DFT results

Crystal & Space group & System & Functional & Remark & Result \\
\hline
Mg3Cd3S5Te & Cm, no. 8 & As substitutional on S (As_S) (site 3 of 5), 1 out of 15 & BLYP & doubtful & total spin magnetic moment of the cell 0.002 μ_B; highest spin moment of any atom 0.121 μ_B \\
LaBi2Sn3O6Br3 & Cm & - & PBEsol & - & cell volume per atom 19 Å³ per atom \\
MgLaCuZn & F-43m & neutral Cu-on-Mg antisite, 32-atom cell, from the pure elements & PET-MAD-S 1.6 (machine-learned potential) & - & defect formation energy 1.0 eV \\
AgCuGa4 & P4/mmm & Zn substituting for Ag, 1 in 4 & LDA & doubtful: it includes the strain energy of another functional's geometry & substitution energy 0.1 eV \\